We ran HSE on the near-interface Si_C centre for SiO₂ on the polar faces of 4H-SiC, interface model 3 (3.0 Å into the 4H-SiC from interface 2, the C face, (000-1), of 4H-SiC against SiO2, at a site bonded to 4 Si) (remark: one site in one model; one charge is only metastable; this method missed its lab check) and found that its E_opt(+2 → +1) above EV of 4H-SiC is 0.19 eV, its ionic relaxation energy in charge state +1 after a vertical transition from charge state +2 is 0.41 eV and its total mass-weighted displacement, +2/+1 is 1.0 amu^½ Å.
When the band of the Si-O stretch of OH bonded to Hf and Si (mixed with the torsion of OH bonded to Si; 2 modes per cell) at the reacting site before the step Hf-O-H* + InMe3 → Hf-O-InMe2* + CH4 (earlier: HfCl4 binds at O-H and loses Cl as HCl, then H2O replaces the grafted group's Cl with OH, releasing HCl (three times)) on α-cristobalite SiO2(101) with 4.9 single silanols per nm² (1.6 nm² cell) is calculated with GGA-PBEsol (remark: not checked against measurements; rough, from few k-points), the infrared band strength per cell, summed over the two in-plane axes is 320 km/mol.
We ran HSE06 ΔSCF on r2SCAN+rVV10 geometries on an Al atom (bonded to 3 C, and to F of the surface) of intact adsorbed AlEt3 on F-covered Si(100)-p(2×1) with all dimers doubly occupied (one F per dimer Si) (coverage 0.85 per nm²) (remark: its lab check passed, but had no case like this; its calibration, in a metal, may not carry over; at best metastable, as a reacted form is lower) and found that its Al 2p3/2 core ionization energy (relative to the vacuum level of the surface with no adsorbate, calibrated using one experimental peak) is 77.72 eV.
When a Hf atom (bonded to 5 O at 1.99 to 2.25 Å and 1 Cl at 2.52 Å; bonded to the added Cl; 3.5 Å into the monoclinic HfO2(001) from the electrode's outer plane) at Cl on O's site (2.2 Å into the monoclinic HfO2(001) from the electrode's outer plane) in a stack of monoclinic-phase HfO₂(001) capacitor with TaN(001) electrodes is calculated with r2SCAN ΔSCF (remark: atoms' shifts narrowly missed their lab check; one small model of the interface; the stack has a lower, rebuilt form; without the defect, a final state screened by an electron from the metal, up to 1 eV under the poorly screened one; a final state screened by an electron from the metal, up to 1 eV under the poorly screened one; the frozen core made Hf's shifts 21% too large in test molecules), the Hf 4f core-level shift (CLS) referenced to the same atom in the defect-free cell is -0.07 eV.
We ran r2SCAN+rVV10 on a C atom (bonded to 3 H and C) of intact adsorbed EtCOOH on bare Ge(100), with buckled dimers (p(2×2)) (coverage 0.78 per nm²) and found that its d(C–H) is 1.09 Å, its C–C bond length is 1.52 Å and its height h above the top non-H atom of the adsorbate-free slab is 2.7 Å.
When the reaction Si-H + NH3 → Si-NH2 + H2 of one molecule with one Si-H bond in silicon-rich hydrogenated amorphous silicon nitride (SiN:H) with 13% H (modelled as Si52N56H16) (at one 1.49 Å bond picked for a low product, with the attacked Si bonded to 1 H, 2 N and 1 Si, and the leaving H to 1 Si) is calculated with r2SCAN on r2SCAN+rVV10 geometries (remark: the same calculation in r2SCAN+rVV10 missed its lab check on reaction energies; the glass is a bond-switching model), the reaction energy E_rxn (w.r.t. the isolated molecule and bare glass, by-product outgassed, negative if downhill) is -0.69 eV.
We ran HSE06//r2SCAN+rVV10 on the removal of one surface atom as AlF3(g) on initially clean α-Al₂O₃(0001) surface with 7.3 O atoms per nm² each replaced by 2 F (1.37 nm² cell) (remark: not checked against measurements; a rebuilt layer, which a real surface needn't reach; an upper bound) and found that its removal energy at the easiest site found, with any ligands taken from the surface is 2.29 eV.
When a Li interstitial in C in Fd-3m, No. 227 (neutral, 1 unpaired electron, 1e20 defects/cm³, 300 K, relaxation-time approximation) is calculated with PBEsol (partly with r2SCAN force constants) + T-matrix and Boltzmann transport (remark: the same calculation in r2SCAN missed its lab check; leaves out scattering by the defect's spin or reorientation; from a small supercell, whose images affect the defect strongly), the vibrational frequency below which modes carry 50% of the phonon heat flux is 6.9 THz and the Λph at 50% cumulative κph is 1400 nm.
When one impact of a neutral 25 eV Ar atom on bare MgO(100) (incident along the normal, on a line that passes 0.62 Å from O at the top and 1.48 Å from Mg at the top, slab at 0 K, depths below the host's highest atom, negative above it) is calculated with r2SCAN molecular dynamics (remark: the total energy wasn't well conserved; one trajectory, not a mean), the potential energy change at 84.4 fs is 18.53 eV, the potential energy change at 122.9 fs is 9.77 eV, the potential energy change at 136.2 fs is 8.09 eV, the potential energy change at 148.5 fs is 8.06 eV, the potential energy change at 172.2 fs is 8.43 eV and the potential energy change at 214.6 fs is 7.90 eV.
We ran ωB97X-D3(BJ) on the gas-phase abstraction Rh(C2H4)2(acac) + NH2 → Rh(CH3C(O)CHC(CH2)O)(C2H4)2 + NH3 (acac: acetylacetonate) and found that its entropy of activation at 298 K and 1 bar (doublet pathway, from separated reactants) is -133.3 J/(mol K) and its ZPE contribution to ΔH‡ relative to the separated reactants on the doublet surface is -2.2 kJ mol⁻¹.
When a complex of La on the Zr site and Si on the Zr site in monoclinic ZrO₂ in P2₁/c, No. 14 (charge -1, atom: O with 3 Zr at 2.04 to 2.16 Å, 3.2 Å from the defect) is calculated with HSE06 ΔSCF on r2SCAN geometries (remark: such values missed their lab check), the O 1s binding energy shift with respect to the corresponding site in the pristine bulk is -1.12 eV and the O 1s core-level shift with respect to the site-averaged pristine bulk value is -0.87 eV.
When the gas-phase ligand exchange WH(O)Cl3 + AlH3 → WH2(O)Cl2 + AlH2Cl is calculated with transition-state theory with Eckart tunneling on r2SCAN-D4//ωB97X-D3(BJ) (ωB97X-V for some structures) (remark: not checked against measurements; overstated, as the saddle lies below the reactants), the log10(k∞/cm³ molecule⁻¹ s⁻¹) at 100 °C is -11.8, the log10(k∞/cm³ molecule⁻¹ s⁻¹) at 200 °C is -12.0, the log10(k∞/cm³ molecule⁻¹ s⁻¹) at 300 °C is -12.1 and the log10(k∞/cm³ molecule⁻¹ s⁻¹) at 400 °C is -12.2.
When a Sb antisite on the Ga site in cubic GaSb (charge 0) is calculated with r²SCAN, the Bader effective charge of an individual Sb atom at a distance of 0.0 Å from the defect center is 0.17 e, the mean Bader charge per atom for 4 Sb atoms lying 2.9 Å from the defect center is -0.29 e, the mean Bader charge per atom for 3 Ga atoms lying 4.3 Å from the defect center is 0.31 e, the mean Bader charge per atom for 9 Ga atoms lying 4.4 Å from the defect center is 0.31 e and the mean Bader charge per atom for 3 Sb atoms lying 5.1 Å from the defect center is -0.31 e.
We ran r²SCAN on Ag diffusing interstitially in cubic Sc₂O₃ (path: the lowest for long-range travel, charge +1) (remark: a rival form or path lies close; not checked against measurements) and found that its activation volume for migration (positive when the barrier increases with pressure) is 3.8 Å^3, its lowest slope of migration energy vs. tensile biaxial strain in the (001) plane among hop orientations is -62 meV/%, its maximum ∂Em/∂ε_biax over orientations, (001) plane, tensile strain positive is -23 meV/%, its lower limit over orientations of the slope of hopping barrier versus tensile strain, uniaxial loading along [110] is -70 meV/% and its max. dE_m/dε over orientations (uniaxial stress ∥ [110], tensile ε > 0) is 53 meV/%.
We ran r2SCAN on r2SCAN+rVV10 geometries on a surface Cu atom (bonded to H and 7 Cu, and to Si of the adsorbate; 0.1 Å above the adsorbate-free surface's top heavy atom; one of 3 alike) beside the adsorbed product of the step SiH4 → SiH3* + H* on pristine copper (110) substrate (coverage 0.93 per nm²) (remark: the product may have lower forms) and found that its ground-state Bader charge of Cu is 0.06 e, its Bader charge on Cu in the core-hole state, including the charge of the hole is 0.54 e and its max–min spread in initial-state Cu 2p3/2 chemical shifts among like atoms is 0.32 eV.
We ran r²SCAN on an O atom (neighbours Ga at 1.86 Å (which has 5 O), Ga at 1.86 Å (4 O), Ga at 1.89 Å (5 O)) in amorphous Ga₂O₃ (defect-free, quenched sample 8) (remark: not checked against measurements; a learned potential made the glass) and found that its initial-state O 1s binding energy relative to the average for oxygen in the defect-free film is -0.28 eV.
When MgO:Be (rock salt, 2 Be_Mg in 16 f.u.) (one quasi-random cell, (001) film clamped to the lattice of NbN, space group P1, pseudocubic axes a ≤ b) is calculated with r2SCAN+rVV10 (remark: this method missed its lab check; r2SCAN+rVV10 missed a lab check of how strain shifts anatase's soft mode), the proportion of the ionic dielectric response along a arising from the soft phonon is 0.10.
When a Ga atom (neighbours O at 1.87, 1.88, 1.96 and 1.98 Å; H at 1.79 Å; nearest metal Zn at 3.01 Å; 1.79 Å from the defect) at an O vacancy holding one H (charge +1; as H on metal; the missing O was bonded to 1 In, 1 Ga and 1 Zn; nearest metals Ga at 1.8 Å, Zn at 2.0 Å, In at 2.2 Å, In at 3.3 Å and In at 3.7 Å) in amorphous In-Ga-Zn oxide (In:Ga:Zn = 10:1:1) is calculated with LAK ΔSCF on r2SCAN geometries (remark: not checked against measurements; a learned potential made the glass; the structure isn't a minimum in HSE06; without the cell's charged background, about 0.2 eV higher per unit of positive charge), the Ga 2p XPS binding energy shift vs. the mean over Ga atoms in the defect-free film is -0.01 eV.
When interstitial O in amorphous In-Ga-Zn-O with an In:Ga:Zn atomic ratio of 3:1:1 (at a site where it rests at charge 0 as a peroxide ion, with O bonded to Zn at 1.99 Å, In at 2.18 Å, and O bonded to In at 2.15 Å, In at 2.24 Å, In at 2.64 Å, Fermi level at the conduction band minimum, against ½O2) is calculated with HSE (remark: a learned potential made the glass; not checked against measurements, and a related check on crystals missed; one site in one model), the ΔEf (charge 0) is 0.62 eV.
We ran r²SCAN on an O atom (bonded to 1 In and 2 Ga; 2.40 Å from the defect) at an O vacancy holding one H (charge -1; as H on metal; the missing O was bonded to 1 In, 2 Ga and 1 Zn; nearest metals Ga at 1.8 Å, Ga at 2.2 Å, In at 2.5 Å, Ga at 3.0 Å and Zn at 3.2 Å) in amorphous InGaZnO_x (In/Ga/Zn molar ratio 3/2/1) (remark: such values missed their lab check; a learned potential made the glass; it may ionize in a larger cell; metals trap two of the electrons, and in HSE06 such forms are almost never as stable as charge +1; includes a lasting rearrangement of the glass) and found that its C_Q(¹⁷O) is 5.00 MHz and its ηQ is 0.82.
When the reaction Ni(dmap)2* → Ni(dmap)* + dmap* on Al/Ni-terminated NiAl(110) precovered with 1.2 dmap per nm² (1.64 nm² cell, dmap: 1-dimethylamino-2-propoxide) is calculated with optB88-vdW//rev-vdW-DF2 (remark: the same calculation in rev-vdW-DF2 missed its lab check on clean surfaces' barriers; the layer has a lower arrangement that the search missed; the search may have missed a lower arrangement of the layer; any barrier to entering the layer is left out; DFT didn't follow the whole path), the Ea,app (from the gas-phase reactant) is -1.87 eV.
We ran optB88-vdW//rev-vdW-DF2 on MoI4 adsorbed on Si-terminated Mo3Si(110) precovered with 7.4 CH3 per nm² (1.35 nm² cell) (remark: the same calculation in rev-vdW-DF2 missed its lab check on clean surfaces; the layer has a lower arrangement that the search missed) and found that its chemisorption or physisorption energy (negative if bound) is -0.70 eV.
We ran rev-vdW-DF2 on the surface step Al(CH₃)₂Cl(ads) → Al(CH₃)Cl(ads) + CH₃(ads) on Al/Ir-terminated IrAl(110) with a preadsorbed CH₂CHCH₂ coverage of 2.9 nm⁻² (1.02 nm² cell) (remark: this method missed its lab check on clean surfaces' barriers; no saddle, and the path may rise further) and found that its energy barrier of the proposed pathway from the adsorbed reactant is 0.36 eV and its energy of the highest point on the proposed path relative to the gas-phase reactant is -1.40 eV.
We ran PBEsol on r2SCAN geometries on Pd on the Rh site in RhSi in Pnma, No. 62 (rich limits set by the pure elements or spontaneous vacancies, ignoring other compounds) (remark: not checked against measurements) and found that its solution energy of Pd under Rh-rich conditions, relative to bulk Pd is 0.45 eV and its solution energy of Pd under Si-rich conditions, relative to bulk Pd is -1.32 eV.